Computed values

Task: estimate the r²SCAN result for CrTa2V3 in R-3m, No. 166.
Answer: computed band-gap energy (incl. SOC) 0.00 eV

Task: estimate the r2SCAN shifted to the HSE06 gap result for EuY2TaO7 in Cmcm.
Answer: direct optical absorption onset E_onset at 1 μm⁻¹ 3.42 eV, computed absorption threshold measured from the band-gap energy 0.27 eV, direct optical absorption onset E_onset at 10 μm⁻¹ 4.43 eV, α_direct at λ = 589 nm 0.00 per μm and limiting efficiency of a 0.5-micrometre-thick solar cell based on the direct absorption spectrum 1.6 %